Computed values

Calculations on L12 Ir3Hf with RPBE + Boltzmann transport with electron-phonon scattering (remark: the same calculation in r2SCAN missed its lab check) yield a phonon-limited resistivity at 295 K of 12.6 μΩ cm and an electron mean free path at 295 K, as ρλ over the phonon-limited resistivity of 6.56 nm.

Calculations on AuCu3-type Ga3Lu with r2SCAN with spin–orbit coupling + Boltzmann transport (remark: the same calculation in r2SCAN missed its lab check) yield a phonon-limited resistivity at 295 K of 12.9 μΩ cm, a phonon-limited resistivity at 373 K of 16.3 μΩ cm and a phonon-limited resistivity at 673 K of 28.6 μΩ cm.

Calculations on MoSi2-type CuZr2 with RPBE + Boltzmann transport with electron-phonon scattering (remark: the same calculation in r2SCAN missed its lab check; the lattice has imaginary phonons at 295 K in one or more functionals) yield a phonon-limited resistivity at 295 K (along a) of 26.1 μΩ cm, a phonon-limited resistivity at 295 K (along c) of 33.3 μΩ cm, a phonon-limited resistivity at 295 K (from the conductivity's mean over directions) of 28.2 μΩ cm and an electron mean free path at 295 K, as ρλ over the phonon-limited resistivity of 5.64 nm.

With r2SCAN + Boltzmann transport with electron-phonon scattering, we obtain for PtLi2Sb in F-43m, cubic (remark: this method missed its lab check) a phonon-limited resistivity at 295 K of 16.5 μΩ cm and an electron mean free path at 295 K, as ρλ over the phonon-limited resistivity of 7.05 nm.

With r2SCAN + Boltzmann transport, we obtain for D022 HfGa3 in I4/mmm (remark: this method missed its lab check) a phonon-limited resistivity at 295 K (along a) of 11.1 μΩ cm, a phonon-limited resistivity at 295 K (along c) of 12.3 μΩ cm and a phonon-limited resistivity at 295 K (averaged over directions) of 11.4 μΩ cm.

With RPBE + Boltzmann transport with electron-phonon scattering, we obtain for V in Im-3m (remark: the mean free path is too short for Boltzmann transport to be reliable) a phonon-limited resistivity at 295 K of 25.7 μΩ cm and an electron mean free path at 295 K, as ρλ over the phonon-limited resistivity of 1.39 nm.

Calculations on D022 Ni3V with RPBE + Boltzmann transport (remark: the same calculation in r2SCAN missed its lab check) yield a phonon-limited resistivity at 295 K (along a) of 15.8 μΩ cm, a phonon-limited resistivity at 295 K (along c) of 15.5 μΩ cm and a phonon-limited resistivity at 295 K (averaged over directions) of 15.7 μΩ cm.

Calculations on PdLi2Sb in F-43m, cubic with RPBE + Boltzmann transport with electron-phonon scattering (remark: the same calculation in r2SCAN missed its lab check) yield a phonon-limited resistivity at 295 K of 17.0 μΩ cm and an electron mean free path at 295 K, as ρλ over the phonon-limited resistivity of 7.09 nm.

With PBEsol + Boltzmann transport with electron-phonon scattering, we obtain for purple plague (AuAl2) in Fm-3m, cubic (remark: the same calculation in r2SCAN missed its lab check) a phonon-limited resistivity at 295 K of 5.74 μΩ cm and an electron mean free path at 295 K, as ρλ over the phonon-limited resistivity of 17.6 nm.

Calculations on SrNi2Ge in P63/mmc with r2SCAN with spin–orbit coupling + Boltzmann transport (remark: the same calculation in r2SCAN missed its lab check) yield a phonon-limited resistivity at 295 K (along a) of 8.06 μΩ cm, a phonon-limited resistivity at 295 K (along c) of 121 μΩ cm and a phonon-limited resistivity at 295 K (averaged over directions) of 11.7 μΩ cm.

Calculations on C15 ZrMo2 in Fd-3m with PBEsol + Boltzmann transport (remark: the same calculation in r2SCAN missed its lab check) yield a phonon-limited resistivity at 295 K of 12.5 μΩ cm, a phonon-limited resistivity at 373 K of 16.2 μΩ cm and a phonon-limited resistivity at 673 K of 30.4 μΩ cm.

With r2SCAN with spin–orbit coupling + Boltzmann transport, we obtain for MgCu2-type LaAl2 (remark: the same calculation in r2SCAN missed its lab check; the mean free path is too short for Boltzmann transport to be reliable) a phonon-limited resistivity at 295 K of 52.1 μΩ cm, a phonon-limited resistivity at 373 K of 66.8 μΩ cm and a phonon-limited resistivity at 673 K of 115 μΩ cm.

Calculations on indium monotelluride in Fm-3m, cubic with r2SCAN + Boltzmann transport with electron-phonon scattering (remark: this method missed its lab check; without dispersion, so weakly bound layers or chains may lie too far apart; the phonons aren't converged) yield a phonon-limited resistivity at 295 K of 24.6 μΩ cm and an electron mean free path at 295 K, as ρλ over the phonon-limited resistivity of 4.94 nm.

With RPBE + Boltzmann transport with electron-phonon scattering, we obtain for CsCl-type PdLu (remark: the same calculation in r2SCAN missed its lab check) a phonon-limited resistivity at 295 K of 7.83 μΩ cm and an electron mean free path at 295 K, as ρλ over the phonon-limited resistivity of 11.1 nm.

Calculations on Al2IrLi in Fm-3m, cubic with PBEsol + Boltzmann transport (remark: the same calculation in r2SCAN missed its lab check) yield a phonon-limited resistivity at 295 K of 9.44 μΩ cm, a phonon-limited resistivity at 373 K of 12.3 μΩ cm and a phonon-limited resistivity at 673 K of 23.0 μΩ cm.

With r2SCAN + Boltzmann transport, we obtain for PbTi2C MAX phase (remark: this method missed its lab check) a phonon-limited resistivity at 295 K (along a) of 14.7 μΩ cm, a phonon-limited resistivity at 295 K (along c) of 56.7 μΩ cm and a phonon-limited resistivity at 295 K (averaged over directions) of 19.5 μΩ cm.

With RPBE + Boltzmann transport with electron-phonon scattering, we obtain for CsCl-type OsZr (remark: the same calculation in r2SCAN missed its lab check) a phonon-limited resistivity at 295 K of 4.38 μΩ cm and an electron mean free path at 295 K, as ρλ over the phonon-limited resistivity of 43.7 nm.

With PBEsol + Boltzmann transport, we obtain for Al3Ni5 in Cmmm, orthorhombic (a < b setting) (remark: the same calculation in r2SCAN missed its lab check) a phonon-limited resistivity at 295 K (along a) of 11.5 μΩ cm, a phonon-limited resistivity at 295 K (along b) of 18.1 μΩ cm, a phonon-limited resistivity at 295 K (along c) of 11.2 μΩ cm and a phonon-limited resistivity at 295 K (averaged over directions) of 12.9 μΩ cm.

With PBEsol + Boltzmann transport, we obtain for B2 osmium monosilicide (remark: the same calculation in r2SCAN missed its lab check) a phonon-limited resistivity at 295 K of 4.23 μΩ cm, a phonon-limited resistivity at 373 K of 5.46 μΩ cm and a phonon-limited resistivity at 673 K of 10.1 μΩ cm.

Calculations on δ′-LiAl3 in Pm-3m, cubic with r2SCAN + Boltzmann transport with electron-phonon scattering (remark: this method missed its lab check) yield a phonon-limited resistivity at 295 K of 4.58 μΩ cm and an electron mean free path at 295 K, as ρλ over the phonon-limited resistivity of 17.8 nm.

With r2SCAN + Boltzmann transport with electron-phonon scattering, we obtain for molybdenum diphosphide in Cmc2_1, orthorhombic (axes a < c < b) (remark: this method missed its lab check) a phonon-limited resistivity at 295 K (along a) of 45.0 μΩ cm, a phonon-limited resistivity at 295 K (along b) of 53.4 μΩ cm, a phonon-limited resistivity at 295 K (along c) of 28.6 μΩ cm, a phonon-limited resistivity at 295 K (from the conductivity's mean over directions) of 39.5 μΩ cm and an electron mean free path at 295 K, as ρλ over the phonon-limited resistivity of 13.0 nm.

Calculations on Cd2Hg in I4/mmm, tetragonal with PBEsol + Boltzmann transport with electron-phonon scattering (remark: the same calculation in r2SCAN missed its lab check) yield a phonon-limited resistivity at 295 K (along a) of 11.8 μΩ cm, a phonon-limited resistivity at 295 K (along c) of 10.2 μΩ cm, a phonon-limited resistivity at 295 K (from the conductivity's mean over directions) of 11.2 μΩ cm and an electron mean free path at 295 K, as ρλ over the phonon-limited resistivity of 9.43 nm.

Calculations on B2 FeTi with r2SCAN + Boltzmann transport with electron-phonon scattering (remark: this method missed its lab check) yield a phonon-limited resistivity at 295 K of 6.86 μΩ cm and an electron mean free path at 295 K, as ρλ over the phonon-limited resistivity of 31.6 nm.

Calculations on AlB2-type zirconium diboride with r2SCAN + Boltzmann transport with electron-phonon scattering (remark: this method missed its lab check) yield a phonon-limited resistivity at 295 K (along a) of 4.70 μΩ cm, a phonon-limited resistivity at 295 K (along c) of 5.76 μΩ cm, a phonon-limited resistivity at 295 K (from the conductivity's mean over directions) of 5.00 μΩ cm and an electron mean free path at 295 K, as ρλ over the phonon-limited resistivity of 45.7 nm.